First-principles data

GGA-PBEsol predicts that MgZn$_2$O$_3$ (#36) (+3% biaxial strain parallel to (001)) (remark: doubtful: the differences between the cells may be largely numerical noise or rounding) has a hole mass (harmonic mean over directions) of 0.720 m_e. r²SCAN gives HfSiC2 (P3m1) a hole mass (harmonic mean over directions) of 0.869 m_e. r²SCAN predicts that Nb$_2$O$_5$ (niobia) (#65) ([001] axis strained by +2%, remaining dimensions unchanged) has a hole mass (harmonic mean over directions) of 2.113 m_e, an energy relative to the unstrained cell of 10.95 meV/atom and a uniaxial stress, positive in tension of 12.41 GPa. WC gives Sc$_5$In$_2$N$_7$ (#166) a hole mass (harmonic mean over directions) of 0.403 m_e. LDA gives PbZrO$_3$ (lead zirconium oxide) (#38) a hole mass (harmonic mean over directions) of 0.543 m_e. r²SCAN gives Ba$_2$SrTi$_3$O$_9$ (#25) (remark: doubtful) a hole mass (harmonic mean over directions) of 1.227 m_e. r²SCAN predicts that Ca$_2$In$_2$O$_5$ (#46) ((001)-plane biaxial strain: +1%, cell clamped out of plane) (remark: doubtful) has a hole mass (harmonic mean over directions) of 0.911 m_e. LDA predicts that In$_2$ClI (#38) has a hole mass (harmonic mean over directions) of 0.222 m_e. GGA-PBE predicts that Ba2ZrTiO6 (P4/mmm) (+2.4% shear strain between [100] and [001]) has a hole mass (harmonic mean over directions) of 1.196 m_e. GGA-PBE gives Li$_4$AgF$_5$ (#12) ((001)-plane biaxial strain: +1.5%, cell clamped out of plane) (remark: doubtful) a hole mass (harmonic mean over directions) of 8.486 m_e. GGA-PBEsol predicts that KZnAs (#194) has a hole mass (harmonic mean over directions) of 0.080 m_e. PBE+D3(BJ) gives W$_4$Se$_7$Te (#156) (+2% biaxial strain parallel to (0001)) a hole mass (harmonic mean over directions) of 0.951 m_e, an energy relative to the unstrained cell of 10.70 meV/atom and a mean in-plane stress, positive in tension of 4.138 GPa. GGA-PBEsol predicts that ScCu$_2$GaO$_4$ (#164) (-1.5% biaxial strain parallel to (0001)) (remark: doubtful) has a hole mass (harmonic mean over directions) of 1.192 m_e. GGA-PBEsol gives Ba3Sn2O7 (I4/mmm) (remark: doubtful) a hole mass (harmonic mean over directions) of 2.091 m_e. optB88-vdW gives SnPtS$_4$ (#12) (-1.5% biaxial strain parallel to (001)) (remark: doubtful) a hole mass (harmonic mean over directions) of 0.572 m_e. PBE+D3(BJ)+SOC predicts that RbSnBr3 (Pm-3m) (+1% biaxial strain in the (111) plane, other dimensions held) has a hole mass (harmonic mean over directions) of 0.058 m_e. revPBE predicts that cubic SrZrO3 (Pm-3m) (remark: doubtful) has a hole mass (harmonic mean over directions) of 1.330 m_e. PBE+D3 predicts that Al$_4$Sb$_3$P (#215) (under uniaxial strain of +3% in the [111] direction) has a hole mass (harmonic mean over directions) of 0.189 m_e, an energy relative to the unstrained cell of 7.254 meV/atom and a uniaxial stress, positive in tension of 3.030 GPa. r²SCAN gives LaAlSc$_2$O$_6$ (#164) a hole mass (harmonic mean over directions) of 1.278 m_e. SCAN predicts that K2TaVO6 (P4/mmm) (remark: doubtful: the gap is so narrow that the bands may be inverted) has a hole mass (harmonic mean over directions) of 1.697 m_e. r²SCAN gives Ge$_7$S$_3$Se$_4$ (#160) (R3m ordering, 29% unlike pairs) a hole mass (harmonic mean over directions) of 0.092 m_e. PBE+D3(BJ) gives Bi$_4$O$_4$Cl$_3$Br (#38) (+1.5% biaxial strain parallel to (001)) (remark: doubtful) a hole mass (harmonic mean over directions) of 4.410 m_e. GGA-PBEsol gives SiO2 (P6222) (remark: doubtful) a hole mass (harmonic mean over directions) of 2.970 m_e. GGA-PBEsol gives lithium niobite (LiNbO$_2$) (+1% biaxial strain parallel to (0001)) a hole mass (harmonic mean over directions) of 0.605 m_e, an energy relative to the unstrained cell of 2.855 meV/atom and a mean in-plane stress, positive in tension of 5.299 GPa. GLLB-SC gives Sc$_2$YInO$_6$ (#146) ((0001)-plane biaxial strain: +1.5%, cell clamped out of plane) (remark: doubtful) a hole mass (harmonic mean over directions) of 3.719 m_e. GGA-PBE predicts that beta-GaInO$_3$ (remark: doubtful) has a hole mass (harmonic mean over directions) of 2.432 m_e. TPSS predicts that a two-dimensional (2D) nanosheet of CdInAlO$_4$ has a hole mass (harmonic mean over directions) of 0.635 m_e. GGA-PBE gives PbZnSSe (#160) a hole mass (harmonic mean over directions) of 1.216 m_e, a shear modulus (Hill average) of 14.76 GPa, a Young's modulus (Hill average) of 39.44 GPa, an elastic constant C11 of 65.69 GPa and an elastic constant C12 of 31.07 GPa. PBE+D4 predicts that As2SeTe2 (R-3m) (remark: doubtful: the gap is so narrow that the bands may be inverted) has a hole mass (harmonic mean over directions) of 0.119 m_e. GGA-PBEsol gives ZrGeSi2O8 (Imm2) a hole mass (harmonic mean over directions) of 1.592 m_e. GGA-PBEsol predicts that Hf$_5$SiN$_8$ (#166) (5 GPa) (remark: doubtful) has a hole mass (harmonic mean over directions) of 0.596 m_e. GGA-PBEsol predicts that Sr$_3$Zr$_2$TiO$_9$ (#65) has a hole mass (harmonic mean over directions) of 1.396 m_e, a shear modulus (Hill average) of 74.17 GPa, a Young's modulus (Hill average) of 193.4 GPa, a Poisson's ratio (Hill average) of 0.303 and a longitudinal speed of sound in a polycrystal of 7.054 km/s.